First-principles data

| formula | system | method | remark | initial-state O 1s core-level shift (CLS) from the mean O binding energy in the defect-free film [eV] | initial-state ΔBE(O 1s) vs. the same atom without the defect [eV] |
|---|---|---|---|---|---|
| amorphous form of InGaZnO₄ | O atom (bonded to 1 In and 2 Ga; 3.41 Å from the defect) at an O vacancy (charge +2; the missing O was bonded to 2 Ga and 1 Zn; nearest metals Ga at 2.3 Å, Zn at 2.6 Å, Ga at 3.0 Å, Ga at 3.4 Å and Zn at 3.4 Å) | r2SCAN | not checked against measurements; a learned potential made the glass; without the cell's charged background, about 0.2 eV higher per unit of positive charge; with the core hole its sign may differ | 0.05 | 0.13 |
| In-Zn-O in the amorphous phase (In:Zn at. ratio 1:3) | O atom (bonded to 1 In and 2 Zn; 3.56 Å from the defect) at interstitial H (charge -1; as H on metal; nearest metals Zn at 1.7 Å, Zn at 1.7 Å, Zn at 2.9 Å, In at 2.9 Å and Zn at 3.1 Å) | r2SCAN | not checked against measurements; a learned potential made the glass; usually not the lowest form at this charge; without the cell's charged background, about 0.2 eV higher per unit of positive charge; with the core hole its sign may differ | -0.55 | -0.05 |
| In-Ga-O in the amorphous phase (In:Ga at. ratio 3:1) | O atom (bonded to 4 In; 3.21 Å from the defect) at an O vacancy (charge +2; the missing O was bonded to 4 In; nearest metals In at 2.4 Å, In at 2.5 Å, In at 2.6 Å, In at 3.1 Å and In at 3.2 Å) | r2SCAN | not checked against measurements; a learned potential made the glass; includes a lasting rearrangement of the glass; without the cell's charged background, about 0.2 eV higher per unit of positive charge; with the core hole its sign may differ | 0.54 | 0.13 |
| amorphous multicomponent oxide with In, Ga and Zn cations in a mole ratio of 2:2:1 | O atom (of a hydroxyl; neighbours In at 2.08 Å (which has 5 O), In at 2.13 Å (6 O); H at 0.991 Å; 0.99 Å from the defect) at interstitial H (charge -1; as a hydroxyl; nearest metals Ga at 2.4 Å, In at 2.6 Å, In at 2.6 Å, In at 2.6 Å and In at 2.9 Å) | r2SCAN | not checked against measurements; a learned potential made the glass; it may ionize in a larger cell; metals trap two of the electrons, and in HSE06 such forms are almost never as stable as charge +1; without the cell's charged background, about 0.2 eV higher per unit of positive charge; with the core hole its sign may differ | -0.01 | 0.45 |